Calculated properties

gas-phase dissociative electron attachment e⁻ + Rh(MeCp)(C2H4) → Rh(MeCp)⁻ + C2H4 by ωB97M-V//ωB97X-D3(BJ) (remark: not checked against measurements) → thermodynamic threshold (T = 0 K) 1.27 eV
the gas-phase dissociative ionization e⁻ + YH2(NH2) → YH2⁺ + NH2 + 2 e⁻ by PBE0-D3(BJ)//ωB97X-D3(BJ) (remark: not checked against measurements) → thermodynamic threshold (T = 0 K) 10.45 eV
gas-phase dissociative electron attachment e⁻ + MgCp → Mg + Cp⁻ by PBE0-D3(BJ)//ωB97X-D3(BJ) (remark: not checked against measurements) → thermodynamic threshold (T = 0 K) 0.27 eV
gas-phase dissociative ionization e⁻ + SiCl2(thf) → SiCl(thf)⁺ + Cl + 2 e⁻, thf: tetrahydrofuran by r²SCAN-D4//ωB97X-D3(BJ) (remark: not checked against measurements) → thermodynamic threshold (T = 0 K) 10.11 eV
the gas-phase dissociative ionization e⁻ + SiH2(OtBu) → SiH2⁺ + OtBu + 2 e⁻ by B2GP-PLYP-D3(BJ)//ωB97X-D3(BJ) (remark: not checked against measurements) → thermodynamic threshold (T = 0 K) 12.79 eV
gas-phase reaction e + SiF$_{3}$(NH$_{3}$) → SiF$_{2}$(NH$_{3}$) + F⁺ + 2e by r²SCAN-D4//ωB97X-D3(BJ) (remark: not checked against measurements) → thermodynamic threshold (T = 0 K) 22.08 eV
gas-phase dissociative electron attachment e⁻ + Ti(NH2)2(NMe2)2 → Ti(NH2)(NMe2)2 + NH2⁻ by B2GP-PLYP-D3(BJ)//ωB97X-D3(BJ) (remark: not checked against measurements) → thermodynamic threshold (T = 0 K) 3.26 eV
H⁻ formation from gaseous HCOOH by electron-induced ion-pair dissociation, leaving HOCO⁺, parent molecule: formic acid by r²SCAN-D4//ωB97X-D3(BJ) (remark: not checked against measurements) → thermodynamic threshold (T = 0 K) 11.51 eV